Compound	Space group	System	Functional	Remark	Result
IGZO	-	O PKA, layered structure with Ga/Zn ordering, lattice parameters b < a < c, bonded to 2 Ga and 2 Zn, 182-atom cell, 0 K, knock-on direction [-0.03 -1 -0.16], 44° away from the nearest bond direction, path passing 0.7 Å from the Ga atom 3.9 Å ahead	r2SCAN molecular dynamics	may be off, as a trajectory didn't conserve energy well	highest kinetic energy reached by any atom except the primary knock-on atom after a recoil of 15.7 eV 1.5 eV; highest kinetic energy reached by any atom except the primary knock-on atom after a recoil of 17.2 eV 1.5 eV
F⁻-mediated splitting of SiF3-Ge(GeH3)3 (SiGe model cluster) at its Si–Ge bond under aqueous conditions	-	3 additional explicit H₂O, etchant at 1 mol L⁻¹, associative reaction path	LC-ωPBE-D3(BJ)/SMD//B3LYP-D4	this method missed its lab check; rough, as its top isn't a saddle; ωB97M-V's barriers for Ge and SiGe are far above those from measured etch rates	Δ‡G at 25 °C (greatest increase from the reactants or any preceding local minimum) 53.4 kJ mol⁻¹; log10(k_Eyring/s⁻¹) per bond at 25 °C with 1 mol/L etchant 3.4
substitutional Y on the B site (Y_B) in freestanding monolayer h-BN	-	-	r2SCAN+rVV10	depends on the cell's size; not checked against measurements	formation energy in the neutral charge state with hcp Y and α-B as references 2.77 eV
C2H2/D0_23-ZrAl3(110) (Al-terminated)	-	-	rev-vdW-DF2	this method missed its lab check on binding energies	harmonic Gibbs free energy of adsorption at 10 Pa and 200 °C -1.26 eV; harmonic Gibbs free energy of adsorption at 10 Pa and 300 °C -1.00 eV; harmonic Gibbs free energy of adsorption at 10 Pa and 400 °C -0.74 eV
hydroxylated monoclinic HfO2(-111), with 2.3 terminal OH, 2.3 bridging OH and 2.3 H2O per nm²	-	recoil ejection of OH from the surface, OH launched as a whole along the outward normal, its O having 1 bond to surface Hf and lying 0.56 Å below the outermost atom, 1.31 nm² surface cell, T = 0 K	r2SCAN molecular dynamics	not checked against measurements	estimated outward kinetic energy of the ejected OH after a recoil of 8.752 eV 1.16 eV
NbF5* → NbF4* + F* on I-precovered, Si-terminated NbSi2(10-12) (5.2 I/nm²)	-	A = 1.53 nm²	r2SCAN+rVV10//rev-vdW-DF2	the same calculation in rev-vdW-DF2 missed its lab check on clean surfaces' barriers; the saddle is mainly another motion than the bond's breaking; it binds differently on the clean surface	difference in gas-referenced transition-state energy between the covered and clean surfaces (covered − clean) 0.73 eV
Mn diffusion along the coincidence interface of Cu(111) with two sheets of 2H-MoS2	-	coincidence-site match of 19:12 surface cells, θ = 6.6°, MoS2 strain -0.2%, -0.2%	RPBE+D4	the same calculation in r2SCAN missed its lab check; an idealized interface	ΔE_sub of Mn relative to the most stable Mn state there 0.00 eV; excess energy of the Mn_Cu–V_Cu defect complex over the most favorable Mn state there 0.73 eV; interstitial or interstitialcy Mn defect energy, with the most stable Mn state there as zero 1.03 eV
Cu_Ni substitutional defect at the Σ5 (310)[001] symmetric tilt GB in NiSi2 (fluorite)	-	0.92 nm² per solute atom	r²SCAN	not checked against measurements	E_seg,min (from a substitutional site in bulk NiSi2, negative if bound) -1.45 eV
In-Zn-O in the amorphous phase (In:Zn at. ratio 1:1)	-	Zn atom (neighbours O at 1.93, 1.96 and 2.11 Å; H at 1.70 Å; nearest metal Zn at 2.62 Å; 1.7 Å from the defect) at interstitial H (charge -1; as H on metal; nearest metals Zn at 1.7 Å, Zn at 1.7 Å, Zn at 2.1 Å, In at 3.4 Å and Zn at 3.5 Å)	LAK ΔSCF on r2SCAN geometries	not checked against measurements; a learned potential made the glass; usually not the lowest form at this charge; includes a lasting rearrangement of the glass; without the cell's charged background, about 0.2 eV higher per unit of positive charge	XPS chemical shift ΔE_b of the Zn 2p level relative to its mean in the defect-free film 0.38 eV
Ru(EtCp)2 adsorbed on bare hexagonal La2O3(0001)	-	coverage 0.83 × 10¹⁴ cm⁻², molecular state	HSE06-D3//r2SCAN+rVV10	not checked against measurements	E_slab+ads − E_slab − E_ads,free -1.36 eV
gallium nitride	-	Ge–Li defect pair (Ge_Ga–Li_Ga), charge +1, spin 1, about C1 symmetry, nucleus: Ga with 4 N at 1.92 to 1.96 Å, 1.94 Å from the atom with the most spin	PBEsol on HSE06 geometries	the isotropic part lacks core polarization	Fermi contact term for ⁶⁹Ga -36.0 MHz; dipolar hyperfine coupling T(⁶⁹Ga) (A∥ = A_iso + 2T) 0.76 MHz
cubic indium arsenide	F-43m, no. 216	fully relaxed (110)[1-10] shear deformation	RPBE	-	τ_true(γ = 42%) 4.03 GPa; τ_true(γ = 45.5%) 3.92 GPa
amorphous In-Ga-Zn oxide (In:Ga:Zn = 3:1:2)	-	In atom (with a share of the trapped electrons; neighbours O at 2.20, 2.28, 2.29 and 2.38 Å; H at 1.83 Å; nearest metal Ga at 2.63 Å; 1.83 Å from the defect) at an O vacancy with one H 2.8 Å away (charge -1; as H on metal; the missing O was bonded to 1 In, 1 Ga and 2 Zn; the metals nearest to the vacant site are Ga at 1.5 Å, In at 1.8 Å, Zn at 2.7 Å, Zn at 2.9 Å and Zn at 3.0 Å)	LAK ΔSCF on r2SCAN geometries	not checked against measurements; a learned potential made the glass; it may ionize in a larger cell; metals trap two of the electrons, and in HSE06 such forms are almost never as stable as charge +1; without the cell's charged background, about 0.2 eV higher per unit of positive charge	XPS chemical shift ΔE_b of the In 3d level relative to its mean in the defect-free film -0.75 eV
amorphous phase of In-Ga-Zn-O with 2:3:1 cation stoichiometry	-	O atom (bonded to 2 In and 2 Ga; 3.19 Å from the defect) at an O vacancy (charge +2; the missing O was bonded to 2 In and 1 Ga; nearest metals In at 2.1 Å, In at 2.4 Å, Ga at 2.8 Å, Ga at 3.1 Å and Zn at 3.3 Å)	HSE06 on r2SCAN geometries	such values missed their lab check; a learned potential made the glass; includes a lasting rearrangement of the glass	NQCC C_Q for ¹⁷O 4.23 MHz
free-standing (101) slab of tetragonal (P42/nmc) ZrO2 with 6 cation layers	-	Miller indices for a 3.6 × 3.6 × 5.2 Å cell, 1×2 supercell, unpassivated, 2 Al_Zr + 1 V_O per 91 Å² cell, dopants in the subsurface cation layer	one-shot HSE06 on r2SCAN+rVV10 orbitals and geometries	the same calculation in r2SCAN+rVV10 missed its lab check; includes a move of the O vacancy to the surface	Al segregation energy with respect to the middle of the slab (negative values favor segregation) -0.518 eV per Al
free-standing (101) slab of tetragonal (P42/nmc) Hf0.5Zr0.5O2 with 6 cation layers	-	indexed on a 3.6 × 3.6 × 5.2 Å cell, Hf and Zr in alternate planes, bare, 2 In for Hf and 1 O vacancy per 45 Å² cell, dopants in the second cation layer	LDA on r2SCAN+rVV10 geometries	not checked against measurements; the doped film is only metastable	solution energy per In, taking up bixbyite In2O3 and giving off monoclinic HfO2 0.222 eV per In; Δ(E_vac,near − E_vac,far) on doping (faces near to and far from the dopants) -0.89 eV
clean (100) surface of germanium with p(2×2) ordering of buckled dimers	-	P atom (in Cl2P; bonded to 2 Cl, and to Ge of the surface) of reacted PCl3 (split into Cl2P (on Ge) and Cl (on Ge)), surface concentration Γ = 0.78 nm⁻²	r2SCAN ΔSCF on r2SCAN+rVV10 geometries	not checked against measurements; other products may be lower	initial-state contribution to the P 2p3/2 core-level shift relative to P bonded to 3 Cl in gas-phase PCl3 -1.06 eV
β-ZrF4(100) slab	-	ligand transfer F* + Al(CH3)3 → CH3* + AlF(CH3)2, which hands CH3 to a top Zr atom (originally bonded to 6 F), cell area 1.54 nm²	rev-vdW-DF2//r2SCAN+rVV10	r2SCAN+rVV10 missed its lab check on barriers; a higher saddle may lie on the way; a lower path may exist; a more strongly bound state lies off this path	overall energy barrier, desorption included (largest energy rise from any state to any later state) 1.61 eV
adsorbed SiHC(CH3)(NCH3)2 on Ni(111)	-	-	optB88-vdW//rev-vdW-DF2	the same calculation in rev-vdW-DF2 missed its lab check; some starts fell apart, so it may be short-lived	formation energy referenced to gas-phase CH4, NH3, SiH4 and H2 3.52 eV
freestanding (0001)-oriented film of wurtzite AlN (P63mc, 7 cation layers thick)	-	2×2 surface cell, positive face with 3 OH⁻ added, negative face with 3 H⁺ added, 1 In replacing Al per 33 Å² cell, located in the negative face's outermost cation layer	r2SCAN+rVV10	not checked against measurements	solution energy (taking up wurtzite InN and giving off wurtzite AlN) 0.719 eV per In
clean Cu(110) surface	-	Cl atom (bonded to 2 Cu of the surface) of the adsorbed product of the step MoO2Cl2 → MoO2Cl* + Cl*, surface concentration Γ = 0.93 nm⁻²	r2SCAN on r2SCAN+rVV10 geometries	not fully relaxed in its magnetic state; the product may have lower forms	Bader charge on Cl in the ground state -0.55 e; final-state partial charge on Cl from Bader analysis, including the charge of the core hole 0.00 e; Bader electrons gained by the adsorbate upon core-hole creation (overestimates the charge transfer) 0.54
HfO2/SiO2 on (001) Si0.75Ge0.25 coherently strained to silicon	-	O atom (bonded to 2 Si at 1.63 to 1.64 Å with an angle of 143°; 4.3 Å from the defect's centre; 0.6 Å into the amorphous SiO2 from the Si0.75Ge0.25/SiO2 interface at the channel's upper face) at a Si vacancy with added H (charge 0; spin moment 1 μB; 2.7 Å into the Si0.75Ge0.25 from the Si0.75Ge0.25/SiO2 interface at the channel's upper face) in a stack	PBEsol ΔSCF on HSE06 geometries	atoms' shifts narrowly missed their lab check; one small model of the interface; the alloy is an ordered stand-in; the mean of any spin-split line	O 1s BE shift vs. the same atom without the defect -0.03 eV
O vacancy with added 2 F near the interface of SiO2 on Si(001) (model 3)	-	0.3 angstroms inside the silicon from interface 1	HISS	one site in one model; includes a wider rearrangement of the stack; not checked against measurements	energy of passivation with F2 molecules as the source or sink of atoms (E_F midway between the Si VBM and CBM, negative if exothermic) -8.41 eV; passivation reaction energy (negative if exothermic) from 2 HF, releasing H2 (Fermi level at mid-gap of Si) -2.33 eV
amorphous phase of In-Ga-Zn-O with 10:1:1 cation stoichiometry	-	O atom (neighbours Zn at 2.03 Å (which has 5 O), In at 2.11 Å (5 O), In at 2.16 Å (6 O), In at 2.28 Å (7 O)), quenched sample no. 6, free of defects, convolved with a 1 eV broadening function, energies calibrated on the observed peak of ZnO	r2SCAN with half a core hole	such values missed their lab check; a learned potential made the glass	O K-edge absorption onset at a cross section of 0.25 Mb 531.24 eV; normalized first moment of the O K-edge XAS spectrum over 528–548 eV 538.73 eV; O K-edge XAS peak position (1st of 4 peaks) 533.2 eV; hν at the 2nd of 4 O K-edge absorption maxima 536.3 eV; O K-edge photoabsorption peak location (no. 3 of 4) 538.7 eV; location of the 4th of 4 maxima in the O K-edge absorption cross-section 545.3 eV